DFT results

We ran r2SCAN on r2SCAN+rVV10 geometries on the reaction Si-O + H2 → Si-H + H-O of one molecule with one Si-O bond in low-density amorphous SiO₂ network (avg. over 3 typical bond sites) (remark: the same calculation in r2SCAN+rVV10 missed its lab check on reaction energies; the glass is a bond-switching model; at some sites the attacked bond doesn't fully break) and found that its overall reaction energy from the free gas molecule and guest-free glass to the product (negative if downhill) is 1.78 eV.
When a F-for-O substitution next to a Sc-for-Hf substitution in HZO (Pc) (polar orthorhombic phase, Hf and Zr in alternate (001) planes, charge +1, spin 1/2, on the O site with 2 Hf and 1 Zr at a mean 2.11 Å, about C1 symmetry, nucleus: O with 2 Zr at 2.16 to 2.27 Å and 1 Sc at 2.25 Å, with the most spin) is calculated with HSE06 hybrid DFT (remark: a lower, rearranged state exists), the spin-up minus spin-down p occupation in the atom's PAW sphere is 0.657 electrons.
We ran HSE06 hybrid DFT on a Sc-for-Hf substitution next to a Si-for-Hf substitution in polar orthorhombic hafnia (Pca2₁) (charge -2, spin 1/2, about C1 symmetry, nucleus: O with 3 Hf at 2.07 to 2.18 Å, 2.58 Å from the atom with the most spin) (remark: the electron may be partly the host's own) and found that its ¹⁷O A_iso is -24.1 MHz, its ¹⁷O anisotropic HFCC A_aniso (A∥ = A_iso + 2A_aniso) is -3.44 MHz, its ¹⁷O quadrupole coupling constant is 1.63 MHz, its η_EFG is 0.84, its spin density integrated over the atom's Voronoi cell is 0.034 electrons and its atomic s spin population ρs (PAW sphere) is 0.003 electrons.
When the etch step *AlCl2 + Cl2(g) → *AlCl2-Cl + Cl (on 1 Al and 1 N), where Cl is shared with Al (Cl2 splitting its Cl-Cl bond; once the site has reacted with 2 Cl2) on bare AlN(10-10) (0.93 nm² cell) is calculated with ωB97M-V//r2SCAN+rVV10 (remark: not checked against measurements; other bonds change too; the product is barely a minimum; the product isn't quite the equation's), the reaction energy relative to the separated reactants is -3.20 eV.
When the gas-phase ion-pair formation e⁻ + ScH(tBu)2 → ScH(tBu)⁺ + tBu⁻ + e⁻ is calculated with r2SCAN-D4//ωB97X-D3(BJ) (remark: not checked against measurements), the reaction threshold energy from thermochemistry at 0 K is 8.21 eV.
When an O vacancy with added N near the interface of amorphous Al₂O₃ on β-Ga₂O₃(2̄01) (0.7 Å deep in a-Al₂O₃, measured from interface 2) is calculated with HSE06 hybrid DFT (remark: one site in one model; a lower structure may be missing; not checked against measurements), the binding energy with respect to atomic N (positive = exothermic binding), q = +2 → +2 is 1.26 eV and the binding energy (positive if bound) relative to a free N atom (Fermi level at mid-gap of β-Ga2O3) is 1.79 eV.
When the reaction SiF4* → SiF3* + F* on Si-terminated HfSi(210) (axes b < c < a) is calculated with harmonic transition-state theory on optB88-vdW//rev-vdW-DF2 (remark: the same calculation in rev-vdW-DF2 missed its lab check on barriers; DFT didn't follow the whole path), the log₁₀ of the forward rate constant kf (s⁻¹) at 200 °C is 10.4, the log₁₀ of the forward rate constant kf (s⁻¹) at 300 °C is 10.6, the log₁₀ of the forward rate constant kf (s⁻¹) at 400 °C is 10.8, the log10(k_rev/s⁻¹) at 300 °C, per site at unit coverages is 1.7 and the log10 of the reactive uptake coefficient per gas-surface collision at T = 300 °C is -0.9.
We ran r2SCAN ΔSCF on an In atom (neighbours O at 2.09, 2.09, 2.18, 2.19, 2.27 and 2.55 Å; nearest metal In at 3.28 Å) in amorphous In-Zn oxide (In:Zn = 2:1) (defect-free, quenched sample 7) (remark: not checked against measurements; a learned potential made the glass) and found that its In 3d chemical shift in binding energy, referenced to the average of all In sites in the defect-free film is -0.09 eV.
We ran r2SCAN+rVV10 on the reaction Zn-O + H2O → Zn-OH + H-O of one molecule with one Zn-O bond in a-ZnSnO₃ (local environment of one typical 2.06 Å bond: 4 O around the attacked Zn, 3 Zn and 1 Sn around the departing O, with angles of 86°, 109° and 118° to the bond at the latter) (remark: barely checked against measurements; a learned potential made the glass; other bonds change too; probably about 0.2 eV too low, to judge by coupled cluster on molecules; the search is unsure in glasses with a metal; includes the molecule's move from another atom, where it may react more easily) and found that its transition-state energy above the molecule's lowest state beside the bond is 0.27 eV.
When an O atom (neighbours Ga at 1.85 Å (which has 4 O), In at 2.19 Å (6 O), In at 2.22 Å (4 O); 3.24 Å from the defect) at an O vacancy (charge 0; the missing O was bonded to 3 In and 1 Zn; nearest metals In at 1.9 Å, Zn at 1.9 Å, In at 2.1 Å, In at 3.2 Å and Zn at 3.5 Å) in amorphous In-Ga-Zn-O (In:Ga:Zn = 3:2:1) is calculated with r2SCAN with a full core hole (remark: such values missed their lab check; a learned potential made the glass; it may ionize in a larger cell), the ΔE_onset (O K-edge XAS, relative to the same atom without the defect) is -0.10 eV and the defect-induced shift of the same atom's O K-edge absorption centroid is 0.05 eV.
When Si₂H₆(a) → SiH₃SiH₂(a) + H(a) on Si-terminated Mo₃Si(110) predosed to a coverage of 17.0 O atoms/nm² (1.35 nm² surface supercell) is calculated with r2SCAN+rVV10//rev-vdW-DF2 (remark: the same calculation in rev-vdW-DF2 missed its lab check on clean surfaces' barriers; the surface itself rearranges; the layer rearranges into a lower form than its reference; it may split as it lands; the layer has a lower arrangement that the search missed; the barrier may be too high, as the path starts above the reactants' lowest state; counts from the reactant's rearranged layer; the top may be too high, as its layer is in a higher form than the reactant's; the search may have missed a lower arrangement of the layer; may include a further rebuilding of the surface), the transition-state energy relative to the adsorbed reactant is 4.59 eV.
We ran HSE06 hybrid DFT on a •As≡Ga2Al dangling bond with an added F, near the Al₂O₃/GaAs(001) interface with As termination (in GaAs, 1.0 Å from the lower As-terminated GaAs(001)/Al₂O₃ interface (no. 2)) (remark: one site in one model; the site was built around H, so may be tight; a lower structure may be missing; the passivant also bonds to other atoms; not checked against measurements) and found that its Eb,F (positive if bound) w.r.t. interstitial F 8.9 Å into GaAs at EF = EV(GaAs) is 0.36 eV.